Simulation summary

r2SCAN on HSE06 geometries gives selenium at a substitutional site in diamond cubic silicon [No. 227] (charge +1, spin 1/2, about Td symmetry, nucleus: Si with 4 Si at 2.35 to 2.36 Å, 3.86 Å from the atom with the most spin, mean of 12 alike) (remark: the isotropic part lacks core polarization) a Fermi-contact hyperfine coupling a for silicon-29 of -4.23 MHz and an A_dip(²⁹Si) (A∥ = A_iso + 2A_dip) of -0.54 MHz.